DFT results

Q: What does LDA give for MgS₂ (Pa3̄)?
A: The average electron effective mass is 0.68 m0.

Q: What does HLE16 give for Ga₂B₂N₃As (Imm2) (constrained to the Al₂B₂N₃As lattice)?
A: The harmonic average of the effective mass of holes over crystal directions is 0.730 m0.

Q: What does vdW-DF3-opt2 give for Al₂Co₂Ir₂CuHf (P4̄m2) (+1.5% isotropic strain within the (001) plane)?
A: The average DOS within approximately ±0.2 eV of the Fermi level is 0.367 states/eV per atom.

Task: estimate the PBEsol result for Au6Sn5 (C2/c) (-0.75% biaxial strain in the (001) plane) (remark: doubtful: the k-mesh, or the interpolation on it, may be too coarse).
Answer: average DOS within approximately ±0.4 eV of the Fermi level 0.364 states/eV per atom

Q: What does BEEF-vdW give for AlInAg₂Sc₄ (R3̄m)?
A: The average DOS within approximately ±0.2 eV of the Fermi level is 0.888 states/eV per atom.

Q: What does PBEsol give for CrLi₂NaO₄ (I4̄2m) (under 10 GPa)?
A: The magnetic moment per atom is 0.12 μB per atom.

Q: What does MN12-SX give for AuZr₃ (P4/mmm)?
A: The average DOS within approximately ±0.2 eV of the Fermi level is 0.549 states/eV per atom and the mean Fermi velocity ⟨vF⟩ is 3.749 10⁵ m/s.

Task: estimate the rev-vdW-DF2 result for Pb₂Se₃ (R3̄c) (-0.5% isotropic strain within the (0001) plane).
Answer: volume 31.1 A^3/atom

Q: What does PBEsol give for RhTa₃ (Cmcm)?
A: The volume is 16.5 A^3/atom.

Task: estimate the vdW-DF2 result for CrSi (P213) (+3% biaxial strain in the (110) plane, other dimensions held) (remark: doubtful: the average over energy may be far from the value at the Fermi level itself, and can even change the other way).
Answer: average DOS within approximately ±0.2 eV of the Fermi level 1.147 states/eV per atom

Q: What does r2SCAN give for Al₂NbZr₃C₂ (P3m1) (constrained to the Zr₃NbIn₂C₂ lattice)?
A: The ⟨dNN⟩ is 2.485 Å and the avg. NN distance at the Al site (12 neighbors) is 3.212 Å.

Task: estimate the LDA result for Pd₂GeSe₆ (C2/m) (remark: doubtful: it includes the strain energy of another functional's geometry).
Answer: enthalpy of formation -0.29 eV atom⁻¹

Task: estimate the MACE-MPA-0 (machine-learned potential) result for InLaH₆ (R3̄m) (remark: doubtful: the cell is unstable against strain in DFT).
Answer: B0 57 GPa

Q: What does r2SCAN give for VYOSe₂ (C2/m) (FM ordering)?
A: The magnetic moment per atom is 0.40 μB per atom.

Task: estimate the r2SCAN result for Cd₂SSe (P3m1) ([112̄0], [11̄00] shear strain component = +1.12%).
Answer: harmonic average of the effective mass of holes over crystal directions 0.355 m0, E(ε) − E(0) 0.171 meV per atom and shear stress τ 0.169 GPa

Task: estimate the HSE06 result for Al₇P₂As₃Bi₂ (R3m).
Answer: calculated VBM–CBM gap 0.28 eV

Q: What does r2SCAN-L give for Ti₂S (P6₃/mmc)?
A: The average DOS within approximately ±0.2 eV of the Fermi level is 0.749 states/eV per atom.

Q: What does r2SCAN+SOC give for SnIn₃Ag₈ (R3m)?
A: The enthalpy of formation is 0.06 eV atom⁻¹.

Q: What does rev-vdW-DF2 give for Zr₂SnS₃Se₃ (R3)?
A: The enthalpy of formation is -1.11 eV atom⁻¹.

Q: What does MACE-MPA-0 (machine-learned potential) give for Ni₃Pt₁₂Co (P4/mmm)?
A: The G_Hill is 80.22 GPa, the Young's modulus (Voigt–Reuss–Hill average) is 216.8 GPa, the second-order elastic constant C11 is 319.1 GPa, the second-order elastic constant C12 is 205.1 GPa, the second-order elastic constant C13 is 205.4 GPa and the second-order elastic constant C33 is 318.8 GPa.

Task: estimate the mBEEF result for C₂₂H₂₄S₂ (P1̄) (under 2 GPa) (remark: doubtful: the result may owe much to the strain of another method's geometry).
Answer: average electron effective mass 5.56 m0

Task: estimate the LAK result for SnSi5N8 (Pm).
Answer: onset of the high-absorption region (α ≥ 10/μm) 5.368 eV, reflectance at 589 nm 11.46 %, n(589 nm) 2.024, imaginary refractive index (589 nm) 0.000, n(193 nm) 2.450 and imaginary refractive index (193 nm) 0.357

Task: estimate the LDA result for Al₃Co₄Si (P4/mmm) (under 10 GPa).
Answer: average DOS within approximately ±0.2 eV of the Fermi level 0.684 states/eV per atom, largest on-site spin moment 0.000 Bohr magnetons and spin polarisation of the electronic states near the Fermi level 13.28 %

Q: What does PBEsol give for Fe₃Mn (P2/m)?
A: The shortest Fe nearest-neighbor distance is 2.389 Å.

Q: What does mTASK give for C₉H₃I₂NO₂S (C2/c)?
A: The calculated VBM–CBM gap is 3.47 eV.

Task: estimate the MACE-MPA-0 (machine-learned potential) result for Nb₂Y₅O₁₂ (C2/m).
Answer: G_Hill 59.85 GPa, Young's modulus (Voigt–Reuss–Hill average) 158.3 GPa, ν_VRH 0.323, longitudinal wave velocity of the polycrystalline aggregate 6.606 km s⁻¹, transverse acoustic velocity vT in polycrystalline form 3.381 km s⁻¹ and θD^el 471.0 K

Task: estimate the HSE06 result for BiGaRh₂Nb₂ (I4̄2d).
Answer: enthalpy of formation -0.55 eV atom⁻¹

Q: What does EAM (force field) give for NiCo₈MoTa₂ (P3m1)?
A: The G_Hill is 55.53 GPa, the Young's modulus (Voigt–Reuss–Hill average) is 151.0 GPa, the second-order elastic constant C11 is 272.3 GPa, the second-order elastic constant C12 is 135.9 GPa, the second-order elastic constant C13 is 129.0 GPa and the second-order elastic constant C33 is 279.2 GPa.

Q: What does PBEsol give for Li2SnGeS4 (Cm)?
A: The average electron effective mass is 0.39 m0.

Task: estimate the r2SCAN result for Fe5Co4Ni (P4/mmm).
Answer: average DOS within approximately ±0.2 eV of the Fermi level 0.639 states/eV per atom, spin polarisation of the electronic states near the Fermi level -60.34 % and largest on-site spin moment 2.999 Bohr magnetons

Q: What does WC give for AgLaS (P4/nmm)?
A: The calculated VBM–CBM gap is 0.00 eV.

Task: estimate the AM05 result for BaLi4Sb2 (R-3m) (+4.5% shear strain between [0001] and [11-20]).
Answer: calculated smallest valence-to-conduction band gap at the same k-point 1.062 eV